According to PBEsol, a neutral Sb vacancy (site 2 of 2) in In3NPSb (Cm) (36-atom cell, from the pure elements) has a defect formation energy of 0.5 eV.